| Formula | Symmetry | Method | Mean electronic relative permittivity | Long-wavelength refractive index (mean over directions) | Birefringence (extraordinary less ordinary index) |
|---|---|---|---|---|---|
| MgBe$_{2}$ZnS$_{4}$ | P-42m, no. 111 | DFT (PBEsol) | 5.270 | 2.296 | 0.028 |